HSE06 on r²SCAN geometries gives an H atom (of a hydroxyl; nearest O at 0.968 and 2.44 Å; its O has Ga at 1.92 Å (which has 5 O), In at 2.21 Å (6 O)) at interstitial H (charge -1; as a hydroxyl; nearest metals Ga at 2.4 Å, In at 2.8 Å, Zn at 2.9 Å, Zn at 3.0 Å and Ga at 3.6 Å) in amorphous oxide with a metal composition of In:Ga:Zn = 3:2:1 (remark: such values missed their lab check, which had only other elements; a learned potential made the glass; it may ionize in a larger cell; metals trap two of the electrons, and in HSE06 such forms are almost never as stable as charge +1; includes a lasting rearrangement of the glass) a quadrupole coupling C_Q of ²H of 0.293 MHz and a field-gradient asymmetry η of 0.06.

LAK on r²SCAN geometries predicts that GaAlAs2 (P-4m2) at a substitutional O doping level of 1.4×10²¹/cm³ (6.25% of As positions) (ordered alloy, periodic array of neutral dopants, at the undoped r2SCAN lattice, site symmetry mm2, no spin-orbit coupling) (remark: not checked against measurements; another form is close in energy, and other methods may prefer it; one dopant per cell can't show mixed charge states) has a number of free carriers per dopant in the host's bands of 0.00.

rev-vdW-DF2 gives the elementary step SiI2CH3* → CH3* + SiI2* on Ti5Si3(0001) with mixed Si/Ti termination (remark: the program warned about an electronic state) a C-Si distance in the transition state (breaking bond) of 2.91 Å, a magnitude of the transition state's imaginary frequency (rigid slab) of 155 cm-1, a net Bader charge on the adsorbate in the transition state of -1.25 e and a zero-point correction to the forward barrier of -0.07 eV.

rev-vdW-DF2 predicts that an ordered monolayer of the phosphonic acid C11H23O3P (R-PO(OH)2 → RPO3H* + ½ H2, R = undec-10-enyl) on (111) face of bare iridium (Γ = 5.24 molecules nm⁻², 1/cell) (remark: this kind of calculation missed its lab check) has a monolayer thickness (from the uncoated surface's top atom to the molecules', not counting H) of 16.2 Å.

HSE06 ΔSCF on r²SCAN+rVV10 geometries predicts that a surface Ti atom (bonded to 5 O, and to Cl of the adsorbate; 0.8 Å below the adsorbate-free surface's top heavy atom) beside intact adsorbed SiMe3Cl on clean anatase TiO2(101) surface (areal coverage of 0.86 per square nanometer) (remark: its lab check passed, but had no case like this; its calibration, in a metal, may not carry over; at best metastable, as a reacted form is lower; less sure for a transition metal in a compound) has a core-level Ti 2p3/2 binding energy (from the vacuum level of the adsorbate-free surface, calibrated to one measured line) of 463.59 eV.

LAK with a full core hole on r²SCAN geometries predicts that an O atom (neighbours Ga at 1.85 Å (which has 4 O), Ga at 1.88 Å (4 O), Zn at 1.96 Å (4 O); 3.54 Å from the defect) at an O vacancy (charge 0; the missing O was bonded to 1 Ga and 3 Zn; nearest metals Zn at 1.2 Å, Ga at 1.4 Å, Zn at 3.0 Å, Zn at 3.2 Å and Ga at 3.2 Å) in amorphous oxide with a metal composition of In:Ga:Zn = 1:3:2 (remark: such values missed their lab check; a learned potential made the glass; includes a lasting rearrangement of the glass) has a shift of the onset of the O K-edge absorption (relative to the same atom without the defect) of -0.10 eV and a shift of the centroid of the O K-edge absorption (relative to the same atom without the defect) of 0.33 eV.

r2SCAN meta-GGA gives a Ga atom (bonded to 4 O; 3.98 Å from the defect) at an O vacancy holding one H (charge +1; as H on metal; the missing O was bonded to 4 In; nearest metals In at 2.0 Å, In at 2.2 Å, In at 2.4 Å, In at 2.6 Å and In at 3.3 Å) in amorphous In-Ga-O with In:Ga = 3:1 (remark: such values missed their lab check; a learned potential made the glass; the sign means little, as η is near 1) a quadrupole coupling C_Q of ⁷¹Ga of -11.9 MHz and a field-gradient asymmetry η of 0.95.

HSE06 hybrid DFT predicts that interstitial H near the interface of HfO2/SiO2 on Si(110) (1.8 Å into the amorphous SiO2 from interface 1, the upper (110) face of Si against SiO2, bonded to 1 O at charge +1, bonded to 1 Hf + 1 Si at charge -1, Fermi level at the VBM of Si, against H2 molecules) (remark: one site in one model; the H stays a proton, with its electrons on the stack's own atoms; not checked against measurements) has a formation energy (charge 0) of 1.50 eV.

ωB97M-V/C-PCM//B3LYP-D4 predicts that hydrolytic W–N bond scission by H2O in aqueous solution (oxidised tungsten nitride surface modelled as a WO2(OH)-NHWO2OH cluster) (microsolvated by 3 additional waters, hydrolysis in pure water) (remark: this method missed its lab check; includes the metal's uptake of water; the metal may hold too few waters; forms with a further bridge, which can be much lower, were left out) has a Gibbs energy of the reactant complex relative to the separated reactants (25 °C) of -86.6 kJ/mol, a Gibbs energy of the transition state relative to the separated reactants (W-N breaks, 25 °C) of -53.7 kJ/mol and a Gibbs energy of the product complex relative to the separated reactants (25 °C) of -118.0 kJ/mol.

r2SCAN meta-GGA predicts that Ce-doped tetragonal ZrO2 (P42/nmc, 12.5% cation substitution) with dopants sequentially filling adjacent cation planes perpendicular to the a axis of the polar phase (supercell of Zr28Ce4O64, σij = 0 for all components) (remark: not checked against measurements) has a mean optical permittivity of 5.32.

r²SCAN+rVV10//rev-vdW-DF2 predicts that H atom adsorbed on Rh(211) at a H precoverage of 11.2 nm⁻² (1.78 nm² surface supercell) (remark: the same calculation in rev-vdW-DF2 missed its lab check on clean surfaces; the slab's lower magnetic state isn't used) has a formation energy (against H2(g)) of -0.57 eV.

rev-vdW-DF2 gives the reaction Ru(Me-amd)2(CO)2* → Ru(CH3NC(CH3)NCH2)(Me-amd)(CO)2* + H* on Ru(10-15) precovered with 5.9 CO per nm² (1.69 nm² cell, Me-amd: N,N'-dimethylacetamidinate) (remark: this method missed its lab check on clean surfaces' barriers; it binds differently on the clean surface) an energy of the transition state less that on the clean surface, both relative to the gas of 0.57 eV.

PBEsol on HSE06 geometries gives the (Ca_Ga–Fe_Ga) defect complex in gallium nitride (charge -1, spin 5/2, about Cs symmetry, nucleus: Ga with 4 N at 1.94 to 1.96 Å, 3.19 Å from the atom with the most spin, mean of 2 alike) a quadrupole coupling eQVzz/h of ⁶⁹Ga of -2.57 MHz and a net spin on the atom (in its Voronoi cell) of 0.014 electrons.

HSE06 on r²SCAN geometries predicts that an In atom (bonded to 6 O at 2.07 to 2.39 Å) in amorphous In-Ga-Zn oxide (In:Ga:Zn = 10:1:1) (defect-free, quenched sample 7) (remark: such values missed their lab check, which had only other elements; a learned potential made the glass) has a quadrupole coupling C_Q of ¹¹⁵In of 274 MHz.

HSE06 hybrid DFT predicts that a substitutional S on the site of a threefold N with three Ga neighbours, near the interface between Al2O3 and GaN(0001) (N-face GaN(000-1)/Al2O3, interface no. 2, 1.2 Å on the GaN side) (remark: one site in one model; shallow levels aren't counted) has a stable charge across the gap of GaN of 0.00 e.

HSE06 on r²SCAN geometries gives an O atom (bonded to 2 Ga and 1 Zn; 3.44 Å from the defect) at interstitial H (charge -1; as a hydroxyl; nearest metals Zn at 2.2 Å, Zn at 2.5 Å, Ga at 2.7 Å, Ga at 2.8 Å and Ga at 3.0 Å) in amorphous Ga-Zn-O with Ga:Zn = 1:1 (remark: such values missed their lab check; a learned potential made the glass; metals trap two of the electrons; the sign means little, as η is near 1) a quadrupole coupling C_Q of ¹⁷O of -4.40 MHz.

rev-vdW-DF2 predicts that the band of the O-H stretch of weakly hydrogen-bonded OH bonded to Si (the higher in wavenumber of 2 such; 2 modes per cell) at the reacting site before the step O-HfCl3* + O → O-HfOCl2* + Cl (earlier: HfCl4 binds at O-H and loses Cl as HCl) on α-cristobalite SiO2(101) with 4.9 single silanols per nm² (1.6 nm² cell) (remark: not checked against measurements) has an infrared intensity (per cell, field normal to the surface) of 75 km/mol.

r2SCAN meta-GGA gives the (Hf_Ga–V_Ga) defect complex in beta-gallium(III) oxide (C2/m) (4-fold O-coordinated Ga site (mean distance 1.84 Å) and 4-fold O-coordinated Ga site (mean distance 1.84 Å), total magnetic moment 2 μB for q = +2 and 1 μB for q = +1) (remark: the spin is unsure; one charge is never the lowest (negative U); the pair isn't bound at some charges; such energies were too low in their lab check) a vertical emission energy if radiative (electron capture at charge +2) of 0.46 eV.

a mean-field microkinetic model on RPBE//rev-vdW-DF2 (worse than guessing on published processes) gives TiI4-then-SiH2Cl2 thermal ALD of TiSi2 on Si/Ti-terminated C54 TiSi2(131) (a < b < c) (doses: 10 Pa for 2 s then 100 Pa for 10 s, with 5 s purges) (remark: this model missed its lab check; some by-products' volatility is assumed; saturation is unsure, as dense layers rebuild the surface; no growth of TiSi2; that may be false, as this functional puts deposition too far uphill) a net Si growth per cycle (100 °C) of 0.00 atoms/nm², a net Ti growth per cycle (100 °C) of 0.00 atoms/nm², a net Si growth per cycle (200 °C) of 0.00 atoms/nm² and a net Ti growth per cycle (200 °C) of 0.00 atoms/nm².

r²SCAN ΔSCF predicts that an O atom (neighbours In at 2.11 Å (which has 5 O), Ga at 2.14 Å (5 O), In at 2.18 Å (6 O), In at 2.19 Å (5 O)) in amorphous In-Ga-O with In:Ga = 1:2 (pristine, quenched model 5) (remark: not checked against measurements; a learned potential made the glass) has a core-level O 1s binding-energy shift (relative to its element's mean in the defect-free film) of 0.04 eV.

rev-vdW-DF2 gives the reaction CH3C(CH3)OH* → CH3C(CH3)O* + H* on Pt(111) a O-H distance in the transition state (breaking bond) of 1.58 Å, a magnitude of the transition state's imaginary frequency (rigid slab) of 479 cm-1, a net Bader charge on the adsorbate in the transition state of -0.01 e and a zero-point correction to the forward barrier of -0.17 eV.

PBEsol ΔSCF on r²SCAN+rVV10 geometries predicts that an Al atom (bonded to 3 C, and to O of the surface) of intact adsorbed AlMe3 on OH-terminated 4H-SiC(0001) (one OH per surface Si atom) (areal coverage of 1.02 per square nanometer) (remark: not checked against measurements; an idealized termination) has a core-level Al 2p3/2 binding-energy shift (relative to Al bonded to 3 C in gaseous AlMe3) of -2.20 eV.

r2SCAN meta-GGA gives an O atom (bonded to 3 In and 1 Zn; 2.61 Å from the defect) at an O vacancy with one H 3.6 Å away (charge -1; as H on metal; the missing O was bonded to 2 In, 1 Ga and 1 Zn; the metals nearest to the vacant site are Zn at 1.8 Å, In at 1.8 Å, Zn at 2.5 Å, In at 2.7 Å and In at 3.5 Å) in amorphous oxide with a metal composition of In:Ga:Zn = 4:1:1 (remark: not checked against measurements; a learned potential made the glass; it may ionize in a larger cell; metals trap two of the electrons, and in HSE06 such forms are almost never as stable as charge +1; without the cell's charged background, about 0.2 eV higher per unit of positive charge; with the core hole its sign may differ) an initial-state O 1s binding-energy shift (relative to its element's mean in the defect-free film) of -0.19 eV and an initial-state O 1s binding-energy shift (relative to the same atom without the defect) of 0.21 eV.

r2SCAN meta-GGA predicts that an O atom (bonded to 3 In and 1 Zn; 3.29 Å from the defect) at an O vacancy (charge +2; the missing O was bonded to 4 In; nearest metals In at 2.3 Å, In at 2.7 Å, In at 2.7 Å, In at 2.8 Å and In at 3.4 Å) in amorphous In-Zn-O with In:Zn = 5:1 (remark: not checked against measurements; a learned potential made the glass; without the cell's charged background, about 0.2 eV higher per unit of positive charge; with the core hole its sign may differ) has an initial-state O 1s binding-energy shift (relative to its element's mean in the defect-free film) of 0.32 eV and an initial-state O 1s binding-energy shift (relative to the same atom without the defect) of 0.17 eV.

r²SCAN+rVV10 on rescaled PBEsol geometries gives the A step (close-packed, with a square microfacet) on the (111) surface of NiSi2 (fluorite structure, unreconstructed, one layer high) (remark: not checked against measurements; not resolved from the numerical error) a step-step repulsion coefficient A (in an energy per length of A/w² for terraces of width w) of -798 meV Å.

ωB97X-D3(BJ) gives the gas-phase reaction of IrCl(CO)2 with HI giving the oxidative-addition product IrHClI(CO)2 a I-H distance (broken bond, in the product) of 3.14 Å, a I-H Mayer bond order (broken bond, in the product) of 0.05, a Ir-I distance (new bond in the product) of 2.60 Å, a Ir-I Mayer bond order (new bond in the product) of 0.81, a Ir-H distance (new bond in the product) of 1.53 Å and a Ir-H Mayer bond order (new bond in the product) of 0.91.

DD-PBE0 on HSE06 geometries predicts that W on Al's site in wurtzite AlN (P63mc) (charge -1, spin 2, about Cs symmetry, nucleus: N with 3 Al at 1.84 to 1.85 Å and 1 W at 2.03 Å, 2.03 Å from the atom with the most spin) (remark: sensitive to the k-mesh) has an isotropic ¹⁴N hyperfine coupling a of 0.07 MHz, an axial ¹⁴N hyperfine coupling b (A∥ = a + 2b) of -1.16 MHz, a quadrupole coupling eQVzz/h of ¹⁴N of 0.65 MHz and a net spin on the atom (in its Voronoi cell) of 0.167 electrons.

r2SCAN meta-GGA gives one impact of a neutral 15 eV Ar atom on bare amorphous InGaZnO4 (incident along the normal, aimed at a point 0.1 Å from the middle of the widest gap between the top atoms, on a line that passes 1.13 Å from O 1.8 Å below the top and 1.83 Å from Zn 2.4 Å below the top, slab at 0 K) (remark: not checked against measurements; one trajectory, not a mean; a learned potential made the glass) a lasting energy change (of the relaxed slab and whatever left it, at rest, over the untouched slab and the free projectile) of 1.84 eV.

LAK on r²SCAN geometries predicts that an H atom (neighbours Zn at 1.69 Å (which has 3 O), Zn at 1.74 Å (3 O), Zn at 1.75 Å (3 O); nearest O at 2.36 and 2.52 Å) at an O vacancy with one H 3.3 Å away (charge 0; as H on metal; the missing O was bonded to 4 Zn; the metals nearest to the vacant site are In at 1.8 Å, Zn at 2.0 Å, Zn at 2.1 Å, In at 2.5 Å and Zn at 3.4 Å) in amorphous In-Zn-O with In:Zn = 1:5 (remark: a learned potential made the glass; it may ionize in a larger cell; this form is never the stable one in HSE06) has a net s spin on the atom (in its PAW sphere) of 0.000 electrons.

RPBE gives O on S's site in 2H-MoS2 (P63/mmc) (2H polytype, at the measured lattice, charge 0, C3v symmetry, local vibrational mode: the highest of 3) a harmonic wavenumber of 533 cm-1.

r2SCAN meta-GGA gives a regular Ge-Ge bond with added N near the interface of GeO2 on Ge(001) (1.1 Å into the Ge from interface 1) (remark: one site in one model; the defect moves or rebonds away from this site; includes a wider rearrangement of the stack; not checked against measurements) a passivation reaction energy (negative if exothermic) exchanging atoms with N2 molecules (Fermi level at mid-gap of Ge) of 1.25 eV and a passivation reaction energy (negative if exothermic) from NH3, releasing 3/2 H2 (Fermi level at mid-gap of Ge) of 2.24 eV.

r²SCAN on r²SCAN+rVV10 geometries predicts that a surface Mo atom (bonded to 2 O and 10 Mo, and to N of the adsorbate; 1.0 Å below the adsorbate-free surface's top heavy atom) beside intact adsorbed Hf(NEtMe)4 on Mo(110) with half a monolayer of O adsorbed at three-fold hollows in a (2×1) pattern (areal coverage of 0.55 per square nanometer) (remark: at best metastable, as a reacted form is lower) has a Bader charge of Mo (ground state) of 0.71 e and a Bader charge of Mo (with the core hole, counting its charge) of 0.24 e.